Within r2SCAN+rVV10, Fm-3m InTe(111) on R-3m TlErS2(0001) is found to have a shortest interfacial contact distance of 3.25 Å and an interface dipole of 0.242 eV. the Ti<sub>3</sub>AlN(110) [Pm-3m]/Ga<sub>7</sub>Te<sub>10</sub>(01-12) [R32] interface was studied in r2SCAN+rVV10, where its shortest interfacial contact distance equals 2.50 Å and its interface dipole equals -1.50 eV. Within r2SCAN+rVV10, the germanium dioxide (100) [P4<sub>2</sub>/mnm]/silicon(100) [Fd-3m] interface is found to have a shortest interfacial contact distance of 1.68 Å and an interface dipole of 1.07 eV. Within r2SCAN+rVV10, Fm-3m Ag(110) on Fddd Ag2SeO4(011), fit 2 is found to have a shortest interfacial contact distance of 2.37 Å and an interface dipole of -1.29 eV. Within r2SCAN+rVV10, the molybdenum(111) [Im-3m]/manganese titanate (0001) [R-3] interface is found to have a shortest interfacial contact distance of 2.08 Å and an interface dipole of 1.11 eV. the silver(111) [Fm-3m]/magnesium niobate (010) [Pbcn] interface, coincidence cell 3 was studied in r2SCAN+rVV10, where its shortest interfacial contact distance equals 2.43 Å and its interface dipole equals -0.0488 eV. Within r2SCAN+rVV10, the cadmium sulfide (110) [F-43m]/cuprous oxide (110) [Pn-3m] interface is found to have a shortest interfacial contact distance of 2.14 Å. Within r2SCAN+rVV10, Fm-3m Au(100) on Fm-3m BaS(100) is found to have a shortest interfacial contact distance of 2.70 Å and an interface dipole of 2.31 eV. the lanthanum monoselenide (100) [Fm-3m]/palladium disulfide (001) [Pbca] interface was studied in r2SCAN+rVV10, where its shortest interfacial contact distance equals 2.73 Å and its interface dipole equals -2.47 eV. Within r2SCAN+rVV10, the NdCd(100) [Pm-3m]/SnF<sub>3</sub>(100) [Fm-3m] interface is found to have a shortest interfacial contact distance of 2.25 Å and an interface dipole of -1.41 eV. Within r2SCAN+rVV10, the copper germanide (001) [Pmmn]/indium monoselenide (0001) [P-6m2] interface is found to have a shortest interfacial contact distance of 2.61 Å and an interface dipole of 0.218 eV. the zirconium disilicide (010) [Cmcm]/Sr<sub>4</sub>As<sub>2</sub>O(001) [I4/mmm] interface was studied in r2SCAN+rVV10, where its shortest interfacial contact distance equals 2.57 Å. the Pt<sub>2</sub>Si<sub>3</sub>(0001) [P6<sub>3</sub>/mmc]/SrZrN<sub>2</sub>(10-14) [R-3m] interface was studied in r2SCAN+rVV10, where its shortest interfacial contact distance equals 1.75 Å and its interface dipole equals 2.57 eV. the YGe(010) [Cmcm]/cuprous oxide (110) [Pn-3m] interface was studied in r2SCAN+rVV10, where its shortest interfacial contact distance equals 1.99 Å and its interface dipole equals -1.10 eV. Fd-3m YNi2(110) on F-43m CdS(110) was studied in r2SCAN+rVV10, where its shortest interfacial contact distance equals 2.15 Å and its interface dipole equals -0.742 eV. Within r2SCAN+rVV10, the titanium aluminide (110) [P4/mmm]/gallium arsenide (100) [F-43m] interface is found to have a shortest interfacial contact distance of 2.53 Å and an interface dipole of -1.60 eV.